DFT results

* Pt8AgPd3Ge4 [No. 8]: HISS+SOC (remark: doubtful: it includes the strain energy of another functional's geometry) Pt2PdGe–Pt2AgGe mixing energy (C2/m endmembers as reference) 1.223 meV/atom
* Pt4AgPdGe2 [Cm]: HISS+SOC (remark: doubtful: it includes the strain energy of another functional's geometry) Pt2PdGe–Pt2AgGe mixing energy (C2/m endmembers as reference) 4.569 meV/atom